Computed values

With r2SCAN+D4, we obtain for the (102) surface of HfGeTe3 [Pnma] a surface energy per unit area of 0.2 J/m².

With r2SCAN, we obtain for InMg3 [R-3m] a bulk modulus B_0 of 45 GPa.

With evGW0 from r2SCAN, we obtain for zinc-blende BeSe [F-43m] a minimum direct band gap (evGW0) of 6.20 eV. As measured, it has a smallest direct gap of 5.5 eV (zincblende, direct gap at zone centre).

With r2SCAN+U, we obtain for PaVO5 [Pma2] a magnetic moment of 0.0 μB/atom.